Computed values

formula	symmetry	case	method	ionization potential (IP) [eV]
Cd2Se3S	No. 4	(001) face	DFT (r2SCAN)	5.16
HfTi3O8	No. 8	(010) face	r²SCAN+rVV10	7.15
LiCrO2	No. 62	(101) face	r²SCAN+rVV10	3.11
MnScN2	No. 12	(111) face	DFT (r2SCAN)	3.66
sulvanite-type Cu3VTe4	-	(100) face	r²SCAN+rVV10	4.40
NiPtS2	No. 84	(121) face, without spin polarization	DFT (r2SCAN)	5.46
RbSc5Te8	No. 12	(20-1) face	DFT (r2SCAN)	4.22
BaAlON	No. 61	(001) face	r²SCAN+rVV10	2.82
SnSi2N2	No. 36	(310) face	DFT (r2SCAN)	5.05
KNaO2	P63/mmc	(10-11) surface	DFT (r2SCAN)	1.81
Rb2ZnSiTe4	No. 121	(110) face	DFT (r2SCAN)	3.15
double perovskite Ca3WO6	-	(010) face	DFT (r2SCAN)	6.03